Simulation summary

1. MnGaSn, (001)-oriented film, approximately 12 Å thick, with In on the outermost Sn sites: TASK magnetic moment 1.2 μB per atom